When Pd on Al's site in wurtzite AlN (P63mc) (charge 0, spin 3/2, about C3v symmetry, nucleus: N with 4 Al at 1.89 to 1.91 Å, 3.07 Å from the atom with the most spin) is calculated with HSE06, the smallest-magnitude principal value of the ¹⁴N hyperfine tensor is 0.89 MHz, the ¹⁴N HFC principal value Aii (second largest in magnitude) is 0.89 MHz, the A(¹⁴N) principal value (largest in magnitude) is 2.17 MHz and the core-polarization correction to the ¹⁴N Fermi-contact hyperfine coupling is -0.39 MHz.